At the r2SCAN with HSE06 band edges level, H_{i} in orthorhombic O3 Se1 Zn1 (Pnma, orthorhombic) (defect formation energy minimized over growth conditions) shows a formation energy with Fermi level at valence band top (charge +1) of -0.81 eV, a formation energy with Fermi level at valence band top (charge 0) of 2.25 eV and a formation energy with Fermi level at valence band top (charge -1) of 5.30 eV.